trigonal vanadium nitride (V2N) (No. 162), silicon diffusing by the vacancy mechanism, substituting for V, as a complex with a vacant V site
functional: RPBE on r2SCAN geometries
remark: not checked against measurements
solute-vacancy binding energy (positive if they attract): 0.59 eV

hexagonal Ti (No. 194), iron diffusing by the vacancy mechanism, on the Ti sublattice, in a pair with one Ti vacancy
functional: PBEsol on r2SCAN geometries
remark: not checked against measurements
solute-vacancy binding energy (positive if they attract): 0.07 eV

cubic hafnium nitride (HfN) (No. 225), osmium diffusing by the vacancy mechanism, on the Hf sublattice, in a pair with one Hf vacancy
functional: r2SCAN meta-GGA
remark: not checked against measurements
solute-vacancy binding energy (positive if they attract): -0.02 eV

cubic hafnium carbide (HfC) (No. 225), rhenium diffusing by the vacancy mechanism, on the Hf sublattice, in a pair with one Hf vacancy
functional: RPBE on r2SCAN geometries
remark: not checked against measurements
solute-vacancy binding energy (positive if they attract): 1.14 eV

TiSi2 (Cmcm), Os migration by the vacancy mechanism, on Ti's site, paired with a vacancy of Ti, axes a < c < b
functional: RPBE on r2SCAN geometries
remark: not checked against measurements
solute-vacancy binding energy (positive if they attract): 0.16 eV

cubic intermetallic Mo3Al (No. 223), zirconium diffusing by the vacancy mechanism, on the Mo sublattice, in a pair with one Mo vacancy
functional: PBEsol on r2SCAN geometries
remark: not checked against measurements
solute-vacancy binding energy (positive if they attract): 0.66 eV

cubic intermetallic OsAl (No. 221), molybdenum diffusing by the vacancy mechanism, starting from Mo_Os + V_Os, lowest-energy pair with Mo moved to the Al site
functional: PBEsol on r2SCAN geometries
remark: not checked against measurements; the host rearranges differently round the pair and the lone vacancy
solute-vacancy binding energy (positive if they attract): 0.43 eV

cubic intermetallic AuAl2 (No. 225), niobium diffusing by the vacancy mechanism, on the Al sublattice, in a pair with one Al vacancy
functional: PBEsol on r2SCAN geometries
remark: not checked against measurements
solute-vacancy binding energy (positive if they attract): 0.52 eV

hexagonal vanadium nitride (VN) (No. 187), hafnium diffusing by the vacancy mechanism, substituting for V, as a complex with a vacant V site
functional: PBEsol on r2SCAN geometries
remark: not checked against measurements; a structure wasn't relaxed in its final electronic state
solute-vacancy binding energy (positive if they attract): 0.88 eV

hexagonal palladium silicide (Pd2Si) (No. 189), antimony diffusing by the vacancy mechanism, on the Pd sublattice, in a pair with one Pd vacancy
functional: PBEsol on r2SCAN geometries
remark: not checked against measurements; the host rearranges differently round the pair and the lone vacancy
solute-vacancy binding energy (positive if they attract): 0.47 eV

hexagonal tungsten carbide (WC) (No. 187), iridium diffusing by the vacancy mechanism, on the C sublattice, in a pair with one C vacancy
functional: PBEsol on r2SCAN geometries
remark: not checked against measurements; the host rearranges differently round the pair and the lone vacancy
solute-vacancy binding energy (positive if they attract): 1.43 eV

hexagonal niobium boride (NbB2) (No. 191), vanadium diffusing by the vacancy mechanism, on the Nb sublattice, in a pair with one Nb vacancy
functional: r2SCAN meta-GGA
remark: not checked against measurements; the ideal crystal is unstable in this method
solute-vacancy binding energy (positive if they attract): -0.01 eV

cubic intermetallic RhAl (No. 221), tungsten diffusing by the vacancy mechanism, on the Rh sublattice, in a pair with one Rh vacancy
functional: r2SCAN meta-GGA
remark: not checked against measurements
solute-vacancy binding energy (positive if they attract): -0.03 eV

orthorhombic iridium silicide (IrSi) (No. 62), gold diffusing by the vacancy mechanism, replacing silicon, paired with a silicon vacancy, b the shortest and c the longest axis
functional: r2SCAN meta-GGA
remark: not checked against measurements
solute-vacancy binding energy (positive if they attract): 0.62 eV

cubic ruthenium silicide (RuSi) (No. 221), chromium diffusing by the vacancy mechanism, on the Si sublattice, in a pair with one Si vacancy
functional: optB86b-vdW on r2SCAN geometries
remark: not checked against measurements
solute-vacancy binding energy (positive if they attract): 0.06 eV

cubic intermetallic IrAl (No. 221), ruthenium diffusing by the vacancy mechanism, on the Ir sublattice, in a pair with one Ir vacancy
functional: r2SCAN meta-GGA
remark: not checked against measurements; the ideal crystal is unstable in this method
solute-vacancy binding energy (positive if they attract): -0.10 eV

hexagonal tantalum nitride (TaN) (No. 189), cadmium diffusing by the vacancy mechanism, on the Ta sublattice, in a pair with one Ta vacancy
functional: r2SCAN meta-GGA
remark: not checked against measurements; may not be converged with the cell's size
solute-vacancy binding energy (positive if they attract): 0.10 eV

cubic molybdenum silicide (Mo3Si) (No. 223), gold diffusing by the vacancy mechanism, on the Mo sublattice, in a pair with one Mo vacancy
functional: r2SCAN meta-GGA
remark: not checked against measurements
solute-vacancy binding energy (positive if they attract): 1.73 eV

orthorhombic molybdenum nitride (MoN) (No. 62), zinc diffusing by the vacancy mechanism, Mo-site substitution plus Mo vacancy, b < c < a cell convention
functional: RPBE on r2SCAN geometries
remark: not checked against measurements; the perfect host can distort, which makes this less sure; a structure wasn't relaxed in its final electronic state
solute-vacancy binding energy (positive if they attract): 0.41 eV

trigonal tantalum carbide (Ta2C) (No. 164), yttrium diffusing by the vacancy mechanism, on the Ta sublattice, in a pair with one Ta vacancy
functional: optB86b-vdW on r2SCAN geometries
remark: not checked against measurements
solute-vacancy binding energy (positive if they attract): 1.15 eV

orthorhombic molybdenum carbide (Mo2C) (No. 60), lanthanum diffusing by the vacancy mechanism, Mo-site substitution plus Mo vacancy, a < c < b cell convention
functional: optB86b-vdW on r2SCAN geometries
remark: not checked against measurements
solute-vacancy binding energy (positive if they attract): 2.91 eV

tetragonal intermetallic Ru2Al3 (No. 139), gallium diffusing by the vacancy mechanism, on the Al sublattice, in a pair with one Al vacancy
functional: PBEsol on r2SCAN geometries
remark: not checked against measurements
solute-vacancy binding energy (positive if they attract): 0.05 eV

V2AlC (P63/mmc), Hf migration by the vacancy mechanism, on Al's site, paired with a vacancy of Al
functional: r2SCAN meta-GGA
remark: not checked against measurements
solute-vacancy binding energy (positive if they attract): 0.03 eV

hexagonal hafnium boride (HfB2) (No. 191), bismuth diffusing by the vacancy mechanism, on the Hf sublattice, in a pair with one Hf vacancy
functional: PBEsol on r2SCAN geometries
remark: not checked against measurements; may not be converged with the cell's size
solute-vacancy binding energy (positive if they attract): 0.48 eV

cubic zirconium carbide (ZrC) (No. 225), iron diffusing by the vacancy mechanism, on the C sublattice, in a pair with one C vacancy
functional: RPBE on r2SCAN geometries
remark: not checked against measurements
solute-vacancy binding energy (positive if they attract): 0.24 eV

ScAl (Pm-3m), V migration by the vacancy mechanism, on Al's site, paired with a vacancy of Al
functional: RPBE on r2SCAN geometries
remark: not checked against measurements
solute-vacancy binding energy (positive if they attract): -0.06 eV

cubic intermetallic PtAl2 (No. 225), tungsten diffusing by the vacancy mechanism, on the Al sublattice, in a pair with one Al vacancy
functional: optB86b-vdW on r2SCAN geometries
remark: not checked against measurements
solute-vacancy binding energy (positive if they attract): 0.01 eV